PBEsol gives Mg_Hf in the TiN(001)/m-HfO<sub>2</sub>(010)/TiN(001) stack with 7.5 excess O per nm² (within the monoclinic HfO<sub>2</sub> layer, d = 3.1 Å from the electrode's outermost plane, interface 1, 7 O neighbours, 9.4×10¹³ cm^-2) (remark: one site in one model) a number of Bader electrons that the electrode gains from the defect of -0.62 and a Bader charge of the Mg atom of 1.75 e.
r²SCAN predicts that Al on Ta's site in a stack of amorphous Ta2O5 between TiN(001) electrodes with 5.2 more O per nm² (2.8 Å from the electrode's outer plane at interface 1, at a site bonded to 1 N + 6 O, 8.6×10¹³ per cm²) (remark: one site in one model) has a number of Bader electrons that the electrode gains from the defect of -0.68, a length of the Al atom's shortest bond, to O of 1.780 Å and a Bader charge of the Al atom of 2.59 e.